DFT results

crystal & symmetry & case & method & cell spin magnetic moment [μ_B] & max. atomic spin moment m$_s$ [μ_B] \\
\hline
Au1 Br3 Rb4 & #65 & neutral Br-site vacancy (site 2 of 2), cell size N$_{atoms}$ = 32 & DFT-PBEsol & 1 & 0.020 \\
β′-MoO$_3$ & - & Mo-site Mg (site 1 of 2), 1 out of 8 & DFT (LDA) & 4 & 1.453 \\